Calculated properties

| formula | case | functional | remark | estimated outward kinetic energy of the ejected SiBr3 after a recoil of 2.69 eV [eV] | estimated outward kinetic energy of the ejected SiBr3 after a recoil of 2.911 eV [eV] | estimated outward kinetic energy of the ejected SiBr3 after a recoil of 3.528 eV [eV] |
|---|---|---|---|---|---|---|
| initially bare Si(100), with buckled dimers (p(2×2)), then modified (added Br: 10.2 per nm²) | recoil ejection of SiBr3 from the surface, kick along the outward normal to the group SiBr3 as a whole, which has 1 Si-Si bond to the surface and whose Si lies 1.15 Å below the highest atom, 1.18 nm² cell at 0 K | r²SCAN molecular dynamics | not checked against measurements | 0.10 | 0.27 | 0.85 |